Formula & Symmetry & System & Theory & Remark & Result \\
\hline
SC16 AlAs & - & - & GAM & - & lowest optical phonon at the zone centre (negative if imaginary) 90.06 cm⁻¹ \\
Ag$_2$HgBr$_2$I$_2$ & P1, No. 1 & biaxially strained by +1.5% in the (010) plane, cell otherwise fixed & GFN1-xTB (tight binding) & - & energy relative to the unstrained cell 1.335 meV/atom; mean in-plane stress, positive in tension 0.376 GPa \\
zirconium ruthenium phosphide ZrRu$_6$P$_4$ & P-6m2, No. 187 & - & rev-vdW-DF2 & - & density of states within about 0.4 eV of the Fermi level 0.386 states/eV per atom \\
barium manganese bismuth oxide BaMn$_2$Bi$_2$O & P4/mmm, No. 123 & - & PBEsol & - & density of states within about 0.4 eV of the Fermi level 0.536 states/eV per atom; shear modulus (Hill average) 27.49 GPa; Young's modulus (Hill average) 71.08 GPa; highest zone-centre vibration of the computed cell 408.0 cm⁻¹; largest spin moment on one atom 3.112 μB; Poisson's ratio (Hill average) 0.293 \\
barium strontium oxide Ba$_2$SrO$_3$ & Immm, No. 71 & +1.5% uniaxial strain parallel to [010] & HSE06 & - & calculated band gap 3.68 eV \\
BeAg2SnTe2Se2 & C2, No. 5 & - & r2SCAN+D3(BJ) & - & energy of mixing from BeAg2SnSe4 and BeAg2SnTe4 in the I-4 structure 12.38 meV/atom \\
CsNa$_2$H$_2$F & Immm, No. 71 & - & r2SCAN+D3(BJ) & - & mean electronic relative permittivity 2.631; long-wavelength refractive index (mean over directions) 1.622 \\
ZnAlAsSe & R3m, No. 160 & - & PBEsol & - & static dielectric constant 11.0 \\
KNaCd2Bi2 & P4mm, #99 & at the lattice parameters of KNaMg2Bi2 & PBEsol & - & density of states within about 0.2 eV of the Fermi level 0.104 states/eV per atom \\
Y2AgAuTe & P-6m2 & at 6 GPa & HSE06 & - & calculated band gap 0.00 eV \\
ZnCd$_4$SSe$_4$ & Imm2, No. 44 & +4.5% shear deformation between [100] and [010] & HSE06 & - & mean distance to the nearest neighbour 2.579 Å; shortest distance from Cd to its first shell of neighbours 2.563 Å; longest distance from Cd to its first shell of neighbours 2.648 Å \\
ZrGeS3Te & P3m1 & at the lattice parameters of ZrSnS3Te & HSE06 & - & calculated band gap 0.00 eV \\
Sr-Mg-Ag-In compound SrMgAg$_2$In$_2$ & P-3m1, No. 164 & - & PET-MAD-S 1.6 (machine-learned potential) & - & formation energy -0.33 eV per atom \\
Si$_4$C$_3$Ge & I-42m, No. 121 & +0.5% uniaxial strain parallel to [110] & MN12-SX & - & calculated smallest direct gap 0.997 eV \\
hafnium niobium carbide HfNbC$_2$ & R3m, No. 160 & - & PBEsol+SOC & doubtful: it includes the strain energy of another functional's geometry & formation energy -0.58 eV per atom \\
Ti$_3$C$_2$N & P-3m1, No. 164 & - & MACE-MPA-0 (machine-learned potential) & - & formation energy -1.20 eV per atom \\
In2Al2Te3S3 & Cm & - & r2SCAN+rVV10 & - & hole mass (harmonic mean over directions) 0.469 m_e \\
PNO & Cc, No. 9 & biaxial ε$_∥$ = +3%, (001) plane & r2SCAN+D3(BJ) & - & calculated smallest direct gap 6.101 eV \\
In$_4$NAs$_2$Bi & R3m, No. 160 & - & r2SCAN & - & density 6.363 g/cm³; mean distance to the nearest neighbour 2.495 Å; lattice constant a 4.202 Å; lattice constant c 42.62 Å; mean distance from the Bi site to its 4 nearest neighbours 2.857 Å \\
K2Cd2SSe2 & C2/m & - & mBEEF & - & electron effective mass 0.27 electron masses \\
iridium gallium oxide IrGaO$_4$ & I4$_1$md, No. 109 & - & r2SCAN+D3(BJ)-ATM+SOC & - & volume 10.2 Å³ per atom \\
cesium zinc arsenide CsZnAs & P6$_3$/mmc, No. 194 & - & r2SCAN & - & calculated band gap 0.75 eV \\
ZnCdAl$_3$GaO$_8$ & P-1, No. 2 & - & HSE06 & - & density 5.306 g/cm³; mean distance to the nearest neighbour 1.870 Å; lattice constant a 5.782 Å; lattice constant b 5.812 Å; lattice constant c 5.859 Å; mean distance from Ga to its 4 nearest neighbours 1.992 Å \\
lanthanum zinc silicide La$_2$ZnSi & Fm-3m, No. 225 & at the lattice parameters of La$_2$AgSi & r2SCAN+D3(BJ) & - & density of states within about 0.2 eV of the Fermi level 0.596 states/eV per atom; mean Fermi velocity 4.179 10⁵ m/s \\